formula & case & functional & remark & result \\
\hline
RuCpEt(CO)2 adsorbed on dried amorphous SiO2, with strained, exposed Si and 1.4 free OH per nm² & coverage 0.69 per nm², intact & ωB97M-V//r2SCAN+rVV10 & the same calculation in r2SCAN+rVV10 missed its lab check; one small patch, and a learned potential made the glass; the surface is metastable, as it has a lower form & ΔE$_{ads}$ (negative means binding) -0.89 eV \\
bare W(110) & reaction Ru(EtCp)2 → C14H17Ru* + H* (by C-H scission; Ru(EtCp)2 = bis(ethylcyclopentadienyl)ruthenium) at a full inhibitor layer of acetic acid (bound by AcOH → C2H3O2* + ½ H2; 7.4 per nm²), less one molecule per cell,, 1.48 nm² cell, gas at 10 Pa & transition-state theory on r2SCAN+rVV10 & not checked against measurements; with estimated vibrations & Arrhenius E$_a$ of the reaction from the adsorbed state at 250 °C 1.36 eV; log10 of the prefactor of the reaction from the adsorbed state in s⁻¹ at 250 °C 12.6; log k (base 10, k in s⁻¹) for the surface reaction from the adsorbed state at 250 °C -0.5; log k$_b$ (base 10, backward reaction, s⁻¹) at 250 °C 9.5; log10 of the reactive sticking probability at 250 °C -15.4 \\
a-InGaZnO (In:Ga:Zn = 5:1:3) & In atom (bonded to 5 O and 1 H; to 5 O without the defect; 2.05 Å from the defect) at interstitial H (charge -1; as H on metal; nearest metals In at 2.0 Å, In at 2.1 Å, In at 2.3 Å, Zn at 2.8 Å and Ga at 3.4 Å) & HSE06 on r2SCAN geometries & such values missed their lab check, which had only other elements; a learned potential made the glass; usually not the lowest form at this charge & ¹¹⁵In nuclear quadrupole coupling constant (C_Q) -133 MHz \\
bare Si(001)-2×1 & band of the Si-H stretch of SiH bonded to three Si (one mode per cell) at the reacting site after the step SiH4(g) → SiH3* + H* (at neighbouring atoms of two dimers in one row (bare Si and bare Ge)), cell area 2.4 nm² & rev-vdW-DF2 & the product may have lower forms & wave number (harmonic) 2065 cm-1 \\